Compound; Space group; System; Theory; Result
Li4Zn2GaSbSe2S6; C2; -; r2SCAN; "density 3.37 g/cm³; energy above competing phases 34 meV/atom; cohesive energy 3.31 eV/atom"
Au2InTe6; P-31m; -; r2SCAN; "density 8.51 g/cm³; energy above competing phases 91 meV/atom; cohesive energy 2.63 eV/atom; states at Fermi level 0.51 per eV per atom"
Ga11AlO18; Cm; -; r2SCAN+rVV10; "density 5.81 g/cm³; energy above competing phases 2 meV/atom; cohesive energy 5.19 eV/atom"
Y26Ni5Co9Si13I25; R3; -; r2SCAN; "density 5.09 g/cm³; energy above competing phases 32 meV/atom; cohesive energy 4.53 eV/atom; states at Fermi level 0.32 per eV per atom"
Y3Th2Sn3; P6_3/mcm; -; r2SCAN; "density 7.51 g/cm³; energy above competing phases 41 meV/atom; cohesive energy 4.96 eV/atom; states at Fermi level 0.81 per eV per atom"
LiIn5Se8; F-43m; -; r2SCAN+rVV10; "density 5.60 g/cm³; energy above competing phases -5 meV/atom; cohesive energy 3.38 eV/atom"
Mg2WMo5Se8; P1; -; r2SCAN; "density 6.67 g/cm³; energy above competing phases 39 meV/atom; cohesive energy 4.49 eV/atom"
NaWS3; P-1; -; r2SCAN+rVV10; "density 4.47 g/cm³; energy above competing phases 103 meV/atom; cohesive energy 4.60 eV/atom"
Ni3CdB2; P6_222; -; r2SCAN; "density 8.46 g/cm³; cohesive energy 4.77 eV/atom; states at Fermi level 0.236 per eV per atom"
In7AsP6; I-4m2; -; r2SCAN+rVV10; "density 4.89 g/cm³; energy above competing phases 2 meV/atom; cohesive energy 3.41 eV/atom"
monazite-type TbPO4; -; -; r2SCAN+rVV10; "density 6.23 g/cm³; energy above competing phases 21 meV/atom"
Sc2CoGa; Fm-3m; no spin; r2SCAN; "density 5.41 g/cm³; cohesive energy 4.30 eV/atom; states at Fermi level 0.611 per eV per atom"